First-principles data

Calculations on Zn substituting for Ga (10-fold site) in ScIr2Ga4 in R-3m (1 in 16) with PET-OMAD-S (machine-learned potential) yield a substitutional energy of 0.49 eV.
Calculations on N replacing O (site 1 of 3) in Rb2NaMnO4 in P21/m (1 in 16) with BEEF-vdW (remark: doubtful: it includes the strain energy of another functional's geometry) yield a substitutional energy of 3.55 eV.
With MS-PBEl, we obtain for Hf replacing W in WFePt2 in P4/mmm (1 in 8) (remark: doubtful: it includes the strain energy of another functional's geometry) a substitutional energy of -1.47 eV.
With HSE06, we obtain for Sn replacing As (next to 2 Hf and 4 La) in La4HfAs5 in I4 (1 in 15) a substitutional energy of 2.07 eV.
With MS-B86bl, we obtain for S replacing Se (site 1 of 2) in Nb2MoSe2Te4 in P3m1 (1 in 8) (remark: doubtful: it includes the strain energy of another functional's geometry) a substitutional energy of -0.02 eV.
Calculations on Au substituting for Cd in CdP2 in Pna21 (1 in 8) with BEEF-vdW (remark: doubtful: it includes the strain energy of another functional's geometry) yield a substitutional energy of 0.95 eV.
Calculations on H replacing O (site 1 of 5) in triclinic CaGe2O5 (1 in 20) with HSE06 (remark: doubtful: it includes the strain energy of another functional's geometry) yield a substitutional energy of 4.44 eV.
With r²SCAN, we obtain for Ga substituting for Al (site 3 of 5) in Mo2PtAl9 in R3 (1 in 36) a substitutional energy of 0.36 eV.